Within the study of doping limits (r²SCAN, against HSE06's band edges), Cs₂SiP₂ (space group Ibam, No. 72) is found to have an n-type doping limit below the conduction band minimum of 0.02 eV.
Na2Li9Ti19WB48 (space group R3m) was studied in r²SCAN, where its theoretical bandgap energy equals 0.00 eV.